First-principles data

| Compound | Case | Theory | Remark | E_seg,min (from a bulk Ru substitutional site, negative if bound) [eV] |
|---|---|---|---|---|
| Ta-doped (11-24)[1-100] symmetric tilt GB in hcp Ru | A = 0.65 nm² per solute | r2SCAN | this method missed its lab check | -0.42 |